Computed values

LiRuBi2O6 (R3) by SevenNet-l3i5 (machine-learned potential) (remark: not the ground state) -> lowest ω_opt(Γ) (< 0 if imaginary) 77.06 cm^-1
ZrPo (P63/mmc) by PET-MAD-S 1.6 (machine-learned potential) -> lowest ω_opt(Γ) (< 0 if imaginary) 76.44 cm^-1
Au3Ir4Fe2 (C2/m) by PET-OMat-S (machine-learned potential) -> lowest ω_opt(Γ) (< 0 if imaginary) 64.32 cm^-1
In2Ag3 (P-3m1) by PBEsol -> lowest ω_opt(Γ) (< 0 if imaginary) 55.31 cm^-1
InIr7 (Fm-3m) by PBEsol -> lowest ω_opt(Γ) (< 0 if imaginary) 83.45 cm^-1
NiIr (I41/amd) by HISS -> lowest ω_opt(Γ) (< 0 if imaginary) 145.1 cm^-1
chloranil (C6Cl4O2), at 4.5 GPa by SevenNet-l3i5+D3(BJ) (machine-learned potential) -> lowest ω_opt(Γ) (< 0 if imaginary) 42.61 cm^-1
Ta5W2 (R-3m) by PBEsol -> lowest ω_opt(Γ) (< 0 if imaginary) 110.3 cm^-1
C8H6Te2 (P21/c) by HSE06+D3(BJ) -> lowest ω_opt(Γ) (< 0 if imaginary) 30.38 cm^-1
Al2Fe6PN (C2/m) by PET-OMat-S (machine-learned potential) -> lowest ω_opt(Γ) (< 0 if imaginary) -111.9 cm^-1
CdGa2S2Se2 (P1) by PBEsol -> lowest ω_opt(Γ) (< 0 if imaginary) 70.54 cm^-1
YAgSe2 (P-421m) by PET-OMat-S+D3(BJ) (machine-learned potential) -> lowest ω_opt(Γ) (< 0 if imaginary) 43.68 cm^-1